First-principles data

| Compound | System | Theory | Remark | Result |
|---|---|---|---|---|
| gaseous Sc(NMe2)3 | name: tris(dimethylamido)scandium | G0W0@ωB97X-D3(BJ)//ωB97X-D3(BJ) | not checked against measurements | ionisation energy of occupied level 7, counted from the highest, degenerate levels grouped 13.5 eV; ionisation energy of occupied level 8, counted from the highest, degenerate levels grouped 14.6 eV; ionisation energy of occupied level 9, counted from the highest, degenerate levels grouped 15.1 eV; ionisation energy of occupied level 10, counted from the highest, degenerate levels grouped 15.7 eV; ionisation energy of occupied level 11, counted from the highest, degenerate levels grouped 19.5 eV; ionisation energy of occupied level 12, counted from the highest, degenerate levels grouped 22.5 eV |
| gaseous InBr2 | name: indium dibromide | G0W0@ωB97X-D3(BJ)//ωB97X-D3(BJ) | not checked against measurements | ionisation energy of occupied level 7, counted from the highest, degenerate levels grouped 13.7 eV; ionisation energy of occupied level 8, counted from the highest, degenerate levels grouped 14.3 eV; ionisation energy of occupied level 9, counted from the highest, degenerate levels grouped 23.6 eV; ionisation energy of occupied level 10, counted from the highest, degenerate levels grouped 24.0 eV; ionisation energy of occupied level 11, counted from the highest, degenerate levels grouped 25.6 eV; ionisation energy of occupied level 12, counted from the highest, degenerate levels grouped 25.8 eV |
| gaseous CoCl(OH) | name: chloro(hydroxo)cobalt | G0W0@ωB97X-D3(BJ)//ωB97X-D3(BJ) | not checked against measurements | ionisation energy of occupied level 7, counted from the highest, degenerate levels grouped 12.2 eV; ionisation energy of occupied level 8, counted from the highest, degenerate levels grouped 12.2 eV; ionisation energy of occupied level 9, counted from the highest, degenerate levels grouped 12.3 eV; ionisation energy of occupied level 10, counted from the highest, degenerate levels grouped 12.3 eV; ionisation energy of occupied level 11, counted from the highest, degenerate levels grouped 13.3 eV; ionisation energy of occupied level 12, counted from the highest, degenerate levels grouped 13.8 eV |
| gaseous Cr(PF3)2 | name: bis(trifluorophosphine)chromium | G0W0@ωB97X-D3(BJ)//ωB97X-D3(BJ) | not checked against measurements | ionisation energy of occupied level 7, counted from the highest, degenerate levels grouped 12.4 eV; ionisation energy of occupied level 8, counted from the highest, degenerate levels grouped 13.2 eV; ionisation energy of occupied level 9, counted from the highest, degenerate levels grouped 15.2 eV; ionisation energy of occupied level 10, counted from the highest, degenerate levels grouped 15.5 eV; ionisation energy of occupied level 11, counted from the highest, degenerate levels grouped 15.9 eV; ionisation energy of occupied level 12, counted from the highest, degenerate levels grouped 16.8 eV |
| gaseous MoCpF2 | name: (cyclopentadienyl)difluoromolybdenum | G0W0@ωB97X-D3(BJ)//ωB97X-D3(BJ) | not checked against measurements; a ground state's spin is unsure | ionisation energy of occupied level 7, counted from the highest, degenerate levels grouped 10.8 eV; ionisation energy of occupied level 8, counted from the highest, degenerate levels grouped 12.3 eV; ionisation energy of occupied level 9, counted from the highest, degenerate levels grouped 12.9 eV; ionisation energy of occupied level 10, counted from the highest, degenerate levels grouped 13.2 eV; ionisation energy of occupied level 11, counted from the highest, degenerate levels grouped 13.5 eV; ionisation energy of occupied level 12, counted from the highest, degenerate levels grouped 14.0 eV |
| gaseous BMe2(O2CH) | name: (formato)dimethylborane | G0W0@ωB97X-D3(BJ)//ωB97X-D3(BJ) | - | ionisation energy of occupied level 7, counted from the highest, degenerate levels grouped 14.5 eV; ionisation energy of occupied level 8, counted from the highest, degenerate levels grouped 15.9 eV; ionisation energy of occupied level 9, counted from the highest, degenerate levels grouped 16.7 eV; ionisation energy of occupied level 10, counted from the highest, degenerate levels grouped 17.6 eV; ionisation energy of occupied level 11, counted from the highest, degenerate levels grouped 18.2 eV |
| gaseous Mg(OAc) | name: (acetato)magnesium | G0W0@ωB97X-D3(BJ)//ωB97X-D3(BJ) | not checked against measurements | ionisation energy of occupied level 7, counted from the highest, degenerate levels grouped 16.3 eV; ionisation energy of occupied level 8, counted from the highest, degenerate levels grouped 18.4 eV; ionisation energy of occupied level 9, counted from the highest, degenerate levels grouped 24.3 eV; ionisation energy of occupied level 10, counted from the highest, degenerate levels grouped 30.2 eV; ionisation energy of occupied level 11, counted from the highest, degenerate levels grouped 33.3 eV |
| gaseous MoCl3(NH2) | name: amidotrichloromolybdenum | G0W0@ωB97X-D3(BJ)//ωB97X-D3(BJ) | not checked against measurements | ionisation energy of occupied level 7, counted from the highest, degenerate levels grouped 12.3 eV; ionisation energy of occupied level 8, counted from the highest, degenerate levels grouped 12.4 eV; ionisation energy of occupied level 9, counted from the highest, degenerate levels grouped 12.6 eV; ionisation energy of occupied level 10, counted from the highest, degenerate levels grouped 13.0 eV; ionisation energy of occupied level 11, counted from the highest, degenerate levels grouped 13.4 eV; ionisation energy of occupied level 12, counted from the highest, degenerate levels grouped 13.5 eV |
| gaseous Co(SiCl3)(CO)2 | name: dicarbonyl(trichlorosilyl)cobalt | G0W0@ωB97X-D3(BJ)//ωB97X-D3(BJ) | not checked against measurements; a ground state's spin is unsure | ionisation energy of occupied level 7, counted from the highest, degenerate levels grouped 10.8 eV; ionisation energy of occupied level 8, counted from the highest, degenerate levels grouped 10.9 eV; ionisation energy of occupied level 9, counted from the highest, degenerate levels grouped 11.1 eV; ionisation energy of occupied level 10, counted from the highest, degenerate levels grouped 11.1 eV; ionisation energy of occupied level 11, counted from the highest, degenerate levels grouped 11.2 eV; ionisation energy of occupied level 12, counted from the highest, degenerate levels grouped 11.5 eV |
| gaseous WFCl4 | name: tetrachlorofluorotungsten | G0W0@ωB97X-D3(BJ)//ωB97X-D3(BJ) | not checked against measurements | ionisation energy of occupied level 7, counted from the highest, degenerate levels grouped 13.8 eV; ionisation energy of occupied level 8, counted from the highest, degenerate levels grouped 14.0 eV; ionisation energy of occupied level 9, counted from the highest, degenerate levels grouped 14.5 eV; ionisation energy of occupied level 10, counted from the highest, degenerate levels grouped 14.6 eV; ionisation energy of occupied level 11, counted from the highest, degenerate levels grouped 14.7 eV; ionisation energy of occupied level 12, counted from the highest, degenerate levels grouped 15.0 eV |
| gaseous Nb(SiMe3)F4 | name: tetrafluoro(trimethylsilyl)niobium | G0W0@ωB97X-D3(BJ)//ωB97X-D3(BJ) | not checked against measurements | ionisation energy of occupied level 7, counted from the highest, degenerate levels grouped 14.7 eV; ionisation energy of occupied level 8, counted from the highest, degenerate levels grouped 14.7 eV; ionisation energy of occupied level 9, counted from the highest, degenerate levels grouped 14.8 eV; ionisation energy of occupied level 10, counted from the highest, degenerate levels grouped 14.9 eV; ionisation energy of occupied level 11, counted from the highest, degenerate levels grouped 15.2 eV; ionisation energy of occupied level 12, counted from the highest, degenerate levels grouped 15.3 eV |
| gaseous MoH2F4 | name: tetrafluorodihydridomolybdenum | G0W0@ωB97X-D3(BJ)//ωB97X-D3(BJ) | not checked against measurements | ionisation energy of occupied level 7, counted from the highest, degenerate levels grouped 16.8 eV; ionisation energy of occupied level 8, counted from the highest, degenerate levels grouped 17.0 eV; ionisation energy of occupied level 9, counted from the highest, degenerate levels grouped 17.3 eV; ionisation energy of occupied level 10, counted from the highest, degenerate levels grouped 17.7 eV; ionisation energy of occupied level 11, counted from the highest, degenerate levels grouped 18.2 eV; ionisation energy of occupied level 12, counted from the highest, degenerate levels grouped 36.1 eV |
| gaseous ScEt2(NH2) | name: amidodiethylscandium | G0W0@ωB97X-D3(BJ)//ωB97X-D3(BJ) | not checked against measurements | ionisation energy of occupied level 7, counted from the highest, degenerate levels grouped 12.9 eV; ionisation energy of occupied level 8, counted from the highest, degenerate levels grouped 14.6 eV; ionisation energy of occupied level 9, counted from the highest, degenerate levels grouped 15.1 eV; ionisation energy of occupied level 10, counted from the highest, degenerate levels grouped 15.1 eV; ionisation energy of occupied level 11, counted from the highest, degenerate levels grouped 15.4 eV; ionisation energy of occupied level 12, counted from the highest, degenerate levels grouped 15.4 eV |
| gaseous C2F5I | name: pentafluoroiodoethane | G0W0@ωB97X-D3(BJ)//ωB97X-D3(BJ) | - | ionisation energy of occupied level 7, counted from the highest, degenerate levels grouped 17.6 eV; ionisation energy of occupied level 8, counted from the highest, degenerate levels grouped 18.6 eV; ionisation energy of occupied level 9, counted from the highest, degenerate levels grouped 20.0 eV |
| gaseous FeH | name: iron monohydride | G0W0@ωB97X-D3(BJ)//ωB97X-D3(BJ) | not checked against measurements | ionisation energy of occupied level 7, counted from the highest, degenerate levels grouped 11.0 eV; ionisation energy of occupied level 8, counted from the highest, degenerate levels grouped 11.6 eV |
| gaseous AlMe(vinyl) | name: methyl(vinyl)aluminium | G0W0@ωB97X-D3(BJ)//ωB97X-D3(BJ) | not checked against measurements | ionisation energy of occupied level 7, counted from the highest, degenerate levels grouped 14.1 eV; ionisation energy of occupied level 8, counted from the highest, degenerate levels grouped 15.8 eV; ionisation energy of occupied level 9, counted from the highest, degenerate levels grouped 18.8 eV; ionisation energy of occupied level 10, counted from the highest, degenerate levels grouped 22.0 eV; ionisation energy of occupied level 11, counted from the highest, degenerate levels grouped 24.0 eV |
| gaseous InH2(OH2) | name: aquadihydridoindium | G0W0@ωB97X-D3(BJ)//ωB97X-D3(BJ) | not checked against measurements | ionisation energy of occupied level 7, counted from the highest, degenerate levels grouped 16.3 eV; ionisation energy of occupied level 8, counted from the highest, degenerate levels grouped 20.2 eV; ionisation energy of occupied level 9, counted from the highest, degenerate levels grouped 23.9 eV; ionisation energy of occupied level 10, counted from the highest, degenerate levels grouped 24.1 eV; ionisation energy of occupied level 11, counted from the highest, degenerate levels grouped 33.8 eV |
| gaseous TiFCl2 | name: dichlorofluorotitanium | G0W0@ωB97X-D3(BJ)//ωB97X-D3(BJ) | not checked against measurements | ionisation energy of occupied level 7, counted from the highest, degenerate levels grouped 15.7 eV; ionisation energy of occupied level 8, counted from the highest, degenerate levels grouped 16.2 eV; ionisation energy of occupied level 9, counted from the highest, degenerate levels grouped 24.8 eV; ionisation energy of occupied level 10, counted from the highest, degenerate levels grouped 36.2 eV |
| gaseous TaCl2Br3 | name: tribromodichlorotantalum | G0W0@ωB97X-D3(BJ)//ωB97X-D3(BJ) | not checked against measurements | ionisation energy of occupied level 7, counted from the highest, degenerate levels grouped 13.3 eV; ionisation energy of occupied level 8, counted from the highest, degenerate levels grouped 13.4 eV; ionisation energy of occupied level 9, counted from the highest, degenerate levels grouped 13.7 eV; ionisation energy of occupied level 10, counted from the highest, degenerate levels grouped 14.0 eV; ionisation energy of occupied level 11, counted from the highest, degenerate levels grouped 14.6 eV; ionisation energy of occupied level 12, counted from the highest, degenerate levels grouped 24.0 eV |
| gaseous Sn(OEt) | name: ethoxotin | G0W0@ωB97X-D3(BJ)//ωB97X-D3(BJ) | not checked against measurements | ionisation energy of occupied level 7, counted from the highest, degenerate levels grouped 13.2 eV; ionisation energy of occupied level 8, counted from the highest, degenerate levels grouped 13.7 eV; ionisation energy of occupied level 9, counted from the highest, degenerate levels grouped 14.2 eV; ionisation energy of occupied level 10, counted from the highest, degenerate levels grouped 15.7 eV; ionisation energy of occupied level 11, counted from the highest, degenerate levels grouped 16.4 eV; ionisation energy of occupied level 12, counted from the highest, degenerate levels grouped 20.1 eV |
| gaseous AsMe2(OtBu) | name: (tert-butoxy)dimethylarsine | G0W0@ωB97X-D3(BJ)//ωB97X-D3(BJ) | - | ionisation energy of occupied level 7, counted from the highest, degenerate levels grouped 13.1 eV; ionisation energy of occupied level 8, counted from the highest, degenerate levels grouped 13.9 eV; ionisation energy of occupied level 9, counted from the highest, degenerate levels grouped 14.3 eV; ionisation energy of occupied level 10, counted from the highest, degenerate levels grouped 14.6 eV; ionisation energy of occupied level 11, counted from the highest, degenerate levels grouped 15.3 eV; ionisation energy of occupied level 12, counted from the highest, degenerate levels grouped 15.7 eV |
| gaseous OsBr3 | name: osmium tribromide | G0W0@ωB97X-D3(BJ)//ωB97X-D3(BJ) | not checked against measurements | ionisation energy of occupied level 7, counted from the highest, degenerate levels grouped 11.0 eV; ionisation energy of occupied level 8, counted from the highest, degenerate levels grouped 11.4 eV; ionisation energy of occupied level 9, counted from the highest, degenerate levels grouped 11.6 eV; ionisation energy of occupied level 10, counted from the highest, degenerate levels grouped 11.7 eV; ionisation energy of occupied level 11, counted from the highest, degenerate levels grouped 11.9 eV; ionisation energy of occupied level 12, counted from the highest, degenerate levels grouped 12.2 eV |
| gaseous Se(OH)(OiPr) | name: hydroxo(isopropoxo)selenium | G0W0@ωB97X-D3(BJ)//ωB97X-D3(BJ) | - | ionisation energy of occupied level 7, counted from the highest, degenerate levels grouped 13.9 eV; ionisation energy of occupied level 8, counted from the highest, degenerate levels grouped 13.9 eV; ionisation energy of occupied level 9, counted from the highest, degenerate levels grouped 15.2 eV; ionisation energy of occupied level 10, counted from the highest, degenerate levels grouped 15.5 eV; ionisation energy of occupied level 11, counted from the highest, degenerate levels grouped 16.2 eV; ionisation energy of occupied level 12, counted from the highest, degenerate levels grouped 17.2 eV |
| gaseous Al(CF3)2 | name: bis(trifluoromethyl)aluminium | G0W0@ωB97X-D3(BJ)//ωB97X-D3(BJ) | not checked against measurements | ionisation energy of occupied level 7, counted from the highest, degenerate levels grouped 15.7 eV; ionisation energy of occupied level 8, counted from the highest, degenerate levels grouped 16.8 eV; ionisation energy of occupied level 9, counted from the highest, degenerate levels grouped 19.1 eV; ionisation energy of occupied level 10, counted from the highest, degenerate levels grouped 19.8 eV; ionisation energy of occupied level 11, counted from the highest, degenerate levels grouped 19.9 eV; ionisation energy of occupied level 12, counted from the highest, degenerate levels grouped 23.3 eV |